Calculated properties

[hybrid DFT (HSE06)] dangling bond on a Si atom back-bonded to three Si, near the interface between SiO2 and Si-strained Si0.75Ge0.25(001), 0.8 Å into the Si0.75Ge0.25 from interface 2, total charge +1, reaction: Si-H + H in a bond of the channel → bare Si + H2 (remark: one path at one site in one model; the H2 is bound to the site; this method missed its lab check): energy of the transition state relative to the neutral dangling bond alone, H2 in the gas and a hole at the valence edge of Si0.75Ge0.25 = 0.73 eV, energy of the final state relative to the neutral dangling bond alone, H2 in the gas and a hole at the valence edge of Si0.75Ge0.25 = 0.35 eV
[hybrid DFT (HSE06)] silicon dangling bond backed by two Si and one Ge near the interface of HfO2/SiO2 on Si0.75Ge0.25(001) biaxially strained to Si, 0.4 Å into the Si0.75Ge0.25 from interface 1, the upper (001) face of Si0.75Ge0.25 against SiO2, total charge +1, reaction: Si-H + H in a bond of the channel → bare Si + H2 (remark: one path at one site in one model; this method missed its lab check): energy of the transition state relative to the neutral dangling bond alone, H2 in the gas and a hole at the valence edge of Si0.75Ge0.25 = 0.64 eV, energy of the final state relative to the neutral dangling bond alone, H2 in the gas and a hole at the valence edge of Si0.75Ge0.25 = 0.06 eV